Al5Ta24Se49 [Cm] was studied in r2SCAN+D4, where its enthalpy of formation equals -0.91 eV/atom.
Y5AgCdBi [Fmmm] was studied in r2SCAN, where its enthalpy of formation equals -0.46 eV/atom.
Within r2SCAN, Cu2MgTe2 [P-3m1] is found to have an enthalpy of formation of -0.36 eV/atom.
Within r2SCAN+rVV10, Sb3(AsN2)(N3)8 [P-1] is found to have an enthalpy of formation of 0.57 eV/atom.
Within r2SCAN+rVV10, RbNa2Al4Ti6N13 [P3m1] is found to have an enthalpy of formation of -1.53 eV/atom.
Sc2GaO [P63/mmc] was studied in r2SCAN, where its enthalpy of formation equals -1.86 eV/atom.
Sr16Bi7PdPtSc7O48 [P1] was studied in r2SCAN, where its enthalpy of formation equals -2.55 eV/atom.
NaNb8C6As4 [P2/m] was studied in r2SCAN, where its enthalpy of formation equals -0.57 eV/atom.
Within r2SCAN, La3SnN [P6_3/mmc] is found to have an enthalpy of formation of -1.11 eV/atom.
Y5Si3 [P6_3/mcm] was studied in r2SCAN, where its enthalpy of formation equals -0.78 eV/atom.
PbBi2O4 [C2] was studied in optB86b-vdW, where its enthalpy of formation equals -1.23 eV/atom.
V3P [P42/n] was studied in r2SCAN, where its enthalpy of formation equals -0.74 eV/atom.
VBO4 [Pnma] was studied in r2SCAN+rVV10, where its enthalpy of formation equals -2.49 eV/atom.
Na2SnSe2 [P2/c] was studied in r2SCAN, where its enthalpy of formation equals -0.88 eV/atom.
KCu3S2 [R-3m] was studied in r2SCAN, where its enthalpy of formation equals -0.54 eV/atom.
Magnéli phase Ti8O15 was studied in r2SCAN, where its enthalpy of formation equals -3.29 eV/atom. Measurements on it find a formation enthalpy of -7105 kJ/mol (298 K).